C1 S2 Se3 Y6 (space group C2/m) by BEEF-vdW (remark: doubtful: it includes the strain energy of another functional's geometry) => formation energy -1.7 eV/atom